DFT results

| Compound | Case | Theory | Remark | Change in work function on coating [eV] |
|---|---|---|---|---|
| bare Mo(110) | ordered monolayer of the thiol C2H6S (R-SH → RS* + ½ H2, R = ethyl), 4.09 molecules per nm², 2 per cell | optB88-vdW on rev-vdW-DF2 geometries | this kind of calculation missed its lab check; such changes were mostly too negative; noisy by about 0.05 eV | -1.86 |
| clean Cu(111) single-crystal surface | ordered monolayer of the phosphonic acid C8H19O3P (R-PO(OH)2 → RPO3H* + ½ H2, R = octyl), 4.55 molecules per nm², 1 per cell | BEEF-vdW on rev-vdW-DF2 geometries | this kind of calculation missed its lab check; such changes were mostly too negative | -0.98 |